DFT results

According to B3LYP-D4/C-PCM with 12 explicit outer waters, [CoCl<sub>5</sub>(H<sub>2</sub>O)]2− in water (octahedrally coordinated, singlet spin state) (remark: a species may have a lower form; a closed shell was kept, though an open one is lower) has an average Co–Cl bond length of 2.308 Å, an average cobalt–water bond length of 1.956 Å, a no. of H-bonds donated to outer H₂O of 2 and a number of H-bonds accepted from outer-shell waters of 8.

According to B3LYP-D4/C-PCM with 12 explicit outer waters, CoCl(H<sub>2</sub>O)<sub>5</sub>⁺ (aq) (octahedral quartet, three unpaired electrons) has an average Co–Cl bond length of 2.493 Å, an average cobalt–water bond length of 2.145 Å, a no. of H-bonds donated to outer H₂O of 10 and a number of H-bonds accepted from outer-shell waters of 7.